DFT results

With HSE06 on r2SCAN geometries, we obtain for an In atom (bonded to 6 O at 2.11 to 2.28 Å) in amorphous InZnO_x (In/Zn = 2/1) (defect-free, quenched sample 2) (remark: such values missed their lab check, which had only other elements; a learned potential made the glass) a quadrupole coupling C_Q of ¹¹⁵In of 69 MHz. With LAK on r2SCAN geometries, we obtain for an In atom (bonded to 5 O; 3.40 Å from the defect) at an O vacancy holding two H (charge 0; as two H on metals; the missing O was bonded to 2 In, 1 Ga and 1 Zn; nearest metals In at 1.6 Å, Ga at 1.8 Å, Zn at 2.7 Å, In at 3.3 Å and Ga at 3.8 Å) in amorphous In-Ga-Zn-O (In:Ga:Zn = 1:3:2) (remark: such values missed their lab check, which had only other elements; a learned potential made the glass; the structure isn't a minimum in HSE06; includes a lasting rearrangement of the glass) a quadrupole coupling C_Q of ¹¹⁵In of -212 MHz. With HSE06 on r2SCAN geometries, we obtain for an In atom (bonded to 6 O; 3.23 Å from the defect) at interstitial H (charge -1; as H on metal; nearest metals In at 1.8 Å, Zn at 2.3 Å, Zn at 2.7 Å, Zn at 2.9 Å and Zn at 3.0 Å) in amorphous InZnO_x (In/Zn = 1/1) (remark: such values missed their lab check, which had only other elements; a learned potential made the glass; usually not the lowest form at this charge; includes a lasting rearrangement of the glass) a quadrupole coupling C_Q of ¹¹⁵In of 246 MHz. Calculations on an In atom (bonded to 6 O; 3.62 Å from the defect) at an O vacancy (charge +2; the missing O was bonded to 2 Ga and 1 Zn; nearest metals Zn at 1.9 Å, Ga at 2.1 Å, Ga at 2.7 Å, In at 3.6 Å and Ga at 3.8 Å) in amorphous form of InGaZnO₄ with HSE06 on r2SCAN geometries (remark: such values missed their lab check, which had only other elements; a learned potential made the glass; includes a lasting rearrangement of the glass) yield a quadrupole coupling C_Q of ¹¹⁵In of -328 MHz. With LAK on r2SCAN geometries, we obtain for an In atom (bonded to 5 O; 3.82 Å from the defect) at interstitial H (charge +1; as a hydroxyl; nearest metals Ga at 2.3 Å, Zn at 2.4 Å, Ga at 2.7 Å, Zn at 2.9 Å and Ga at 3.6 Å) in amorphous In-Ga-Zn oxide (In:Ga:Zn = 1:1:2) (remark: such values missed their lab check, which had only other elements; a learned potential made the glass) a quadrupole coupling C_Q of ¹¹⁵In of -308 MHz. Calculations on an In atom (bonded to 5 O at 2.05 to 2.31 Å) in amorphous In-Ga-Zn-O (In:Ga:Zn = 3:1:2) (defect-free, quenched sample 1) with r2SCAN with semicore states (remark: such values missed their lab check, which had only other elements; a learned potential made the glass) yield a quadrupole coupling C_Q of ¹¹⁵In of -225 MHz. Calculations on an In atom (neighbours O at 2.05, 2.06, 2.13 and 2.14 Å; H at 1.92 Å; nearest metal Zn at 3.06 Å; 1.92 Å from the defect) at an O vacancy holding two H (charge +2; as one H on metal and a hydroxyl; the missing O was bonded to 3 In; nearest metals In at 2.1 Å, In at 2.1 Å, In at 2.3 Å, In at 3.4 Å and In at 3.6 Å) in amorphous InZnO_x (In/Zn = 5/1) with r2SCAN meta-GGA (remark: such values missed their lab check, which had only other elements; a learned potential made the glass; includes a lasting rearrangement of the glass) yield a quadrupole coupling C_Q of ¹¹⁵In of 116 MHz and a field-gradient asymmetry η of 0.77. Calculations on an In atom (bonded to 5 O; 3.13 Å from the defect) at interstitial H (charge -1; as a hydroxyl; nearest metals Zn at 2.3 Å, Ga at 2.5 Å, Ga at 2.5 Å, Zn at 2.6 Å and Zn at 2.8 Å) in amorphous In-Ga-Zn-O (In:Ga:Zn = 2:1:2) with HSE06 on r2SCAN geometries (remark: such values missed their lab check, which had only other elements; a learned potential made the glass; metals trap two of the electrons, and in HSE06 such forms are almost never as stable as charge +1) yield a quadrupole coupling C_Q of ¹¹⁵In of 215 MHz. Calculations on an In atom (bonded to 6 O at 2.17 to 2.34 Å) in amorphous In-Ga-Zn-O (In:Ga:Zn = 5:1:3) (defect-free, quenched sample 4) with LAK on r2SCAN geometries (remark: such values missed their lab check, which had only other elements; a learned potential made the glass) yield a quadrupole coupling C_Q of ¹¹⁵In of 105 MHz. Calculations on an In atom (bonded to 7 O; to 6 O without the defect; 3.91 Å from the defect) at an O vacancy (charge +2; the missing O was bonded to 3 In and 1 Ga; nearest metals Ga at 2.0 Å, In at 2.3 Å, In at 2.5 Å, In at 2.7 Å and In at 3.3 Å) in amorphous InGaO_x (In/Ga = 1/1) with r2SCAN meta-GGA (remark: such values missed their lab check, which had only other elements; a learned potential made the glass) yield a quadrupole coupling C_Q of ¹¹⁵In of -187 MHz and a field-gradient asymmetry η of 0.13. Calculations on an In atom (bonded to 5 O; 3.71 Å from the defect) at an O vacancy holding two H (charge 0; as two H on metals; the missing O was bonded to 3 In; nearest metals In at 2.0 Å, In at 2.3 Å, In at 2.8 Å, Zn at 3.5 Å and Zn at 3.6 Å) in amorphous InZnO_x (In/Zn = 1/5) with r2SCAN meta-GGA (remark: such values missed their lab check, which had only other elements; a learned potential made the glass) yield a quadrupole coupling C_Q of ¹¹⁵In of -198 MHz and a field-gradient asymmetry η of 0.53. Calculations on an In atom (bonded to 5 O at 2.04 to 2.24 Å) in amorphous In-Ga-Zn oxide (In:Ga:Zn = 3:2:1) (defect-free, quenched sample 2) with HSE06 on r2SCAN geometries (remark: such values missed their lab check, which had only other elements; a learned potential made the glass) yield a quadrupole coupling C_Q of ¹¹⁵In of -273 MHz.